First-principles data

Task: estimate the PBE0-D3(BJ)//ωB97X-D3(BJ) result for the gas-phase oxidative addition PtCl2(CO) + SiH4 → PtH(SiH3)Cl2(CO) (remark: the same calculation in ωB97M-V missed its lab check on transition metals' reaction enthalpies; a species has a lower, rearranged form; the bond is only partly broken in the product).
Answer: heat of reaction ΔH at 298 K -128.3 kJ/mol

Q: What does DFT-r2SCAN give for the V_O defect in ZrHfO4 (Pc) (polar orthorhombic phase, Hf and Zr in alternate (001) planes, charge +2, on the O site with 2 Hf at 2.04 to 2.14 Å and 1 Zr at 2.17 Å)?
A: The average Bader charge of 2 O atoms 2.6 Å from the defect center is -1.35 e, the average Bader charge of 2 O atoms 2.8 Å from the defect center is -1.33 e, the average Bader charge of 2 O atoms 3.0 Å from the defect center is -1.31 e, the atoms-in-molecules (AIM) charge of one oxygen atom 3.1 Å from the defect's center is -1.34 e, the atoms-in-molecules (AIM) charge of one zirconium atom 3.2 Å from the defect's center is 2.67 e and the atoms-in-molecules (AIM) charge of one zirconium atom 3.4 Å from the defect's center is 2.68 e.

Task: estimate the PBEsol + defect scattering theory result for the Mo_Cu defect in Cu (Fm-3m).
Answer: dilute-limit defect resistivity per at.% 17.9 μΩ cm per at.%

Q: What does rev-vdW-DF2 give for the Mo_Rh defect 1.8 Å below the Rh(100) surface (remark: this method missed its lab check on pure metals)?
A: The substitution energy of Mo for Rh relative to bulk Mo and bulk Rh is -1.27 eV and the energy change on moving the impurity to this site from an equivalent site 3.7 Å below the surface is -0.45 eV.

Q: What does LAK with a full core hole on r2SCAN geometries give for an O atom (neighbours In at 2.12 Å (which has 6 O), In at 2.13 Å (6 O), In at 2.15 Å (6 O), In at 2.57 Å (5 O)) in amorphous In-Zn-O with In:Zn = 1:1 (defect-free, quenched sample 2, 1 eV broadening, energy scale calibrated to ZnO's measured peak) (remark: not checked against measurements; a learned potential made the glass)?
A: The peak absorption cross section at the oxygen K edge (1st peak out of 2) is 0.92 Mb and the absolute height of the 2nd of 2 peaks in the oxygen K-edge absorption spectrum is 0.93 Mb.

Task: estimate the DLPNO-CCSD(T)/CBS//B3LYP-D4 plus ωB97M-V/SMD solvation result for the aqueous cleavage of the Si-Si bond of Si(SiH3)F2-SiH3 (a cluster model of silicon) by HF (no further explicit waters, etchant at 1 mol/L, direct path with no adduct) (remark: this method missed its lab check).
Answer: largest free energy barrier at 25 °C measured from the reactants or any preceding minimum 180.0 kJ/mol and common logarithm of the transition-state theory (TST) rate per bond per second in 1 molar etchant at 25 °C -18.7

Task: estimate the transition-state theory on ωB97M-V//r2SCAN+rVV10 result for MoO2Cl2 adsorbed on a full inhibitor layer of pyridine (bound by pyridine → pyridine*; 2.1 per nm²) on amorphous SiO2 with 4.1×10¹⁴ OH/cm² (1.45 nm² cell) (remark: not checked against measurements; one patch of a glass that a learned potential made; the slab has a lower form; with estimated vibrations).
Answer: Arrhenius activation energy Ea,des for desorption of the intact molecule, T = 400 °C 1.01 eV, lg(k_des/s⁻¹), molecular desorption, T = 250 °C 7.6, lg(k_des/s⁻¹), molecular desorption, T = 400 °C 9.8 and lg(k_des/s⁻¹), molecular desorption, T = 550 °C 11.1

Q: What does PBE0-D3(BJ) give for the gas-phase reaction WO2(OMe)2 → WO2(OMe) + OMe (remark: not checked against measurements)?
A: The BDE at 298 K is 428.2 kJ/mol and the reaction entropy at a temperature of 298 K and a pressure of 1 bar is 179 J/(mol K).

Task: estimate the DD-PBE0 on r2SCAN geometries result for an extra Be atom in amorphous Si3N4 (charge 0, mean over cells) (remark: not checked against measurements; a learned potential made the glass; the guest binds to a flaw of the glass in some cells; a lower path may be missing).
Answer: migration barrier over 10 Å from the lowest-energy site 3.20 eV

Task: estimate the detailed balance with unit sticking on r2SCAN+rVV10//rev-vdW-DF2 result for HCl surface species on a Mo5Si3(110) slab with silicon termination (remark: the same calculation in rev-vdW-DF2 missed its lab check on binding energies).
Answer: desorption rate constant at 200 °C, log10(k/s⁻¹) 11.7, desorption rate constant at 300 °C, log10(k/s⁻¹) 12.0 and desorption rate constant at 400 °C, log10(k/s⁻¹) 12.2

Q: What does DFT-PBEsol give for the [011] step on the (100) surface of Al (Fm-3m) (unreconstructed, one layer high, from the vicinal (3 -1 1) surface with terraces 4.3 Å wide) (remark: the same calculation in r2SCAN+rVV10 missed its lab check; not converged with the slab's thickness or the k-mesh)?
A: The step formation energy E_step per unit cell along the step is 131 meV and the formation energy per unit length of step edge is 45.9 meV/Å.

Task: estimate the DFT-r2SCAN result for the Mg_Al-N_O complex in rhombohedral AlLaO3 (charge +3, C1 symmetry) (remark: the defect has a further local mode, which wasn't calculated).
Answer: ⟨d(N–O)⟩ over 2 O neighbors of the defect N 1.356 Å and total magnetic moment (spin contribution) 1 μ_B

Task: estimate the B2GP-PLYP-D3(BJ)//ωB97X-D3(BJ) result for the gas-phase ion-pair formation e⁻ + Hmmp → CH3OCH2C(CH3)OH⁺ + CH3⁻ + e⁻ (parent molecule: 1-methoxy-2-methyl-2-propanol) (remark: not checked against measurements).
Answer: thermochemical threshold at 0 K 9.48 eV

Q: What does DFT-r2SCAN give for the H_N defect in Al7GaN8 (Cm) (an ordered alloy, on the 4b site with 3 Al + 1 Ga neighbours at a mean 1.90 Å) (remark: this charge state isn't settled)?
A: The Bader charge of the H atom in charge state -2 is -1.02 e.

Q: What does PBEsol ΔSCF on r2SCAN+rVV10 geometries give for a C atom (bonded to H and 2 C, and to Ni of the surface; one of 2 alike) of intact adsorbed benzene on pristine (010) facet of Pnma NiSi (smallest lattice constant b) (coverage 0.89 per nm²) (remark: its lab check passed, but had no case like this; the thin slab distorts; the surface is metastable, as it has a lower form)?
A: The C 1s binding energy (referenced to the Fermi level, calibrated to one measured line) is 284.55 eV.

Task: estimate the HSE06 on r2SCAN geometries result for an O atom (bonded to 1 In, 1 Ga and 1 Zn; 3.66 Å from the defect) at an O vacancy (charge +2; the missing O was bonded to 1 In, 1 Ga and 1 Zn; nearest metals Ga at 1.8 Å, Zn at 1.8 Å, In at 2.2 Å, Zn at 2.8 Å and Zn at 3.3 Å) in amorphous InGaZnO4 of low density (5.53 g/cm³) (remark: such values missed their lab check; a learned potential made the glass; the sign means little, as η is near 1).
Answer: nuclear quadrupole coupling constant C_Q of ¹⁷O 3.79 MHz

Q: What does DFT-r2SCAN give for amorphous In-Ga oxide (In:Ga = 3:1) (defect-free) (remark: such values missed their lab check, which had only other elements; a learned potential made the glass)?
A: The mean absolute C_Q(¹¹⁵In), avg. of 4 quenched samples is 207 MHz, the average absolute indium-115 quadrupole coupling constant C_Q (smallest of 4 quenched samples) is 194 MHz, the maximum over 4 quenched structures of the average absolute quadrupolar coupling C_Q for ¹¹⁵In is 219 MHz and the scatter (1σ) of the mean size of the quadrupole coupling C_Q of ¹¹⁵In (over 4 quenched samples) is 12 MHz.

Task: estimate the r2SCAN-D4/SMD//B3LYP-D4 result for aqueous Ge–O bond hydrolysis in the SiGe oxide cluster model GeF3-OSiH3 (3 further explicit waters, in pure water, associative path) (remark: this method missed its lab check).
Answer: G_rel of the reactant complex (RC) at 25 °C, with the infinitely separated reactants set to zero 21.3 kJ/mol, ΔG(INT1, adduct) at 25 °C relative to separated reactants -44.3 kJ/mol, Gibbs free energy of TS2 (Ge–O bond formation) relative to the separated reactants at 25 °C -30.9 kJ/mol, relative free energy at 25 °C of the adduct formed as the second intermediate, with the sum of the isolated reactants set to zero -60.9 kJ/mol, free energy at 25 °C of the third activated complex (2 hydrogen transfers) with the separated reactants taken as zero -39.8 kJ/mol and ΔG(INT3, adduct) vs. separated reactants at 25 °C -42.1 kJ/mol

Task: estimate the r2SCAN-D4/SMD//B3LYP-D4 result for the Si-N cleavage reaction in silicon nitride wet etching by aqueous OH⁻ (model cluster SiF3-N(SiH3)2) (3 further explicit waters, etchant at 1 mol/L, an alternative to the lowest path found, associative path) (remark: this method missed its lab check; rough, as a constrained structure stands in for a saddle; ωB97M-V's Si-N barriers are far below those from measured etch rates).
Answer: largest free energy barrier at 25 °C measured from the reactants or any preceding minimum 71.9 kJ/mol

Task: estimate the ωB97M-V//ωB97X-D3(BJ) result for the gas-phase dissociative electron attachment e⁻ + MoCp(allyl)(CO)2 → MoCp(CO)2 + allyl⁻ (remark: not checked against measurements).
Answer: thermochemical threshold at 0 K 2.88 eV

Task: estimate the transition-state theory with Eckart tunneling on PW6B95-D3(BJ)//ωB97X-D3(BJ) result for the gas-phase protolysis SnCl2 + HCOOH → Sn(HCOO)Cl + HCl (remark: the same calculation in ωB97M-V missed its lab check on rates).
Answer: log10 of the bimolecular rate constant in cm³/(molecule·s) at 100 °C (high-pressure limit) -15.3, log10 of the bimolecular rate constant in cm³/(molecule·s) at 200 °C (high-pressure limit) -15.1, log10 of the bimolecular rate constant in cm³/(molecule·s) at 300 °C (high-pressure limit) -14.9 and log10 of the bimolecular rate constant in cm³/(molecule·s) at 400 °C (high-pressure limit) -14.8

Q: What does r2SCAN+rVV10 give for monoclinic (P21/c) ZrO2 with uncompensated vacancies on 1.56% of the O sites (stress-free, Zr32O63 cell) (remark: not checked against measurements)?
A: The energy relative to the polar o-phase (Pca2_1) is -28.4 meV per formula unit.

Task: estimate the r2SCAN with HSE06 band edges result for interstitial Ni in ferroelectric LiNbO3 (R3c) (remark: a further charge may be stable; a lower state may be missing).
Answer: max. stable charge state q 4 e and lower limit of the stable charge states 0.00 e

Q: What does DFT-HSE06 give for an O vacancy holding one H in amorphous In-Ga-Zn oxide (In:Ga:Zn = 2:1:1) (mean over 3 sites with 1 In + 2 Ga around the site, Fermi level at the conduction band minimum, against ½O2 and ½H2) (remark: a learned potential made the glass; not checked against measurements)?
A: The E_form, charge state +1 is 3.11 eV.

Task: estimate the ωB97X-D3(BJ) result for gaseous ScCl2(SH)⁺ (doublet, cation of: dichloro(sulfanyl)scandium).
Answer: central atom–ligand distance d(Sc–Cl) 2.207 Å, r(Sc-S) 2.612 Å, Cl–Sc–Cl angle 119 deg, smallest Cl–Sc–S bond angle 97 deg and ∠(Cl–Sc–S)_max 99 deg

Task: estimate the ωB97M-V//ωB97X-D3(BJ) result for the vapor-phase oxidative addition (OA) step IrCl(CO)3 + SiH4 → IrH(SiH3)Cl(CO)3.
Answer: Eckart transmission coefficient for the highest-energy transition state at 100 °C 1, Eckart transmission coefficient for the highest-energy transition state at 200 °C 1, Eckart transmission coefficient for the highest-energy transition state at 300 °C 1 and Eckart transmission coefficient for the highest-energy transition state at 400 °C 1

Q: What does DFT-HSE06 give for regular Hf–O bond near the interface between amorphous In3GaZn2O8 and amorphous HfO2 on top of it (1.7 Å into the amorphous HfO2 from interface 1, total charge 0, reaction: among the atoms of Hf-O + H2, a step that breaks Zn-O and H-H and forms In-H, Zn-O and O-H) (remark: one path at one site in one model; not checked against measurements)?
A: The IS energy referenced to the separated reactants, neutral site and gas-phase H2 is 0.34 eV and the final-state energy relative to the isolated neutral site and gas-phase H2 is 0.11 eV.

Task: estimate the DFT (LDA) result for the Ruddlesden–Popper (RP) compound Sr5Ti4O13 (stress-free) (remark: not checked against measurements).
Answer: energy relative to 4 perovskite SrTiO3 + 1 rock-salt SrO -237.6 meV per formula unit

Q: What does DFT-PBEsol give for the Mg solute–vacancy exchange jump into a neighboring Ir site of Ir (Fm-3m) (2.72 Å jump with fractional vector 0, 0.5, 0.5) (remark: not checked against measurements)?
A: The migration barrier is 0.73 eV.

Task: estimate the DFT-r2SCAN result for an O vacancy holding one H in amorphous In-Ga-Zn oxide (In:Ga:Zn = 1:2:1) (charge +1, with H bonded to Ga at 1.64 Å, Zn at 1.86 Å, and 2.81 Å from the nearest O) (remark: a learned potential made the glass; this method's wavenumbers just missed their lab check).
Answer: top harmonic frequency among the H vibrations 1633 cm⁻¹ and Bader charge on H -0.45 e

Q: What does RPBE//rev-vdW-DF2 give for the reaction SiF3CH3* → SiF2CH3* + F* on Ru/Si-terminated CsCl-type RuSi(110) (remark: the reactant is unbound in this method, so this means little)?
A: The forward barrier Ea,fwd, referenced to the adsorbed reactant is 1.56 eV.

Task: estimate the transition-state theory on ωB97M-V//r2SCAN+rVV10 result for the reaction RuCpEt(CO)2 → RuC9H10O2* (in which the surface's Si-N bond parts; RuCpEt(CO)2 = dicarbonyl(cyclopentadienyl)(ethyl)ruthenium) at a full inhibitor layer of acetic acid (bound by AcOH + NH2* → C2H3O2* + NH3; 4.3 per nm²), less one molecule per cell, on amorphous Si3N4 with 4.3 NH2 and 4.3 NH per nm² (1.16 nm² cell, gas at 10 Pa) (remark: not checked against measurements; its edge-sharing tetrahedra may be unusually reactive; one patch of a glass that a learned potential made; the product can fall back, so it assumes a further step that takes 1 s; the slab has a lower form; with estimated vibrations).
Answer: log10 of the net rate per site in s⁻¹ at 150 °C, ignoring competing reactions -10.5, log10 of the net rate per site in s⁻¹ at 250 °C, ignoring competing reactions -9.1 and log10 of the net rate per site in s⁻¹ at 350 °C, ignoring competing reactions -9.2